Calculated properties

W on Ga's site with added H near the interface of amorphous SiO2 on amorphous InGaZnO4 (model 2), 6.8 Å into the amorphous InGaZnO4 from interface 1 / r2SCAN (remark: one site in one model; includes a wider rearrangement of the stack; an unsure charge correction; not checked against measurements) / passivation energy with respect to molecular H2 for EF at midgap of amorphous InGaZnO4 (exothermic < 0) -1.99 eV